Calculated properties

Crystal  Symmetry  System  Functional  Result
Nb4CN3  C2/m  C2/m order  GGA-PBEsol  DOS within ~0.4 eV of EF 0.334 states/eV per atom
CaMg  R-3m  C2/m order  GGA-PBE  DOS within ~0.4 eV of EF 0.949 states/eV per atom; configurational energy (R-3m ordering taken as zero) 0.009 meV/atom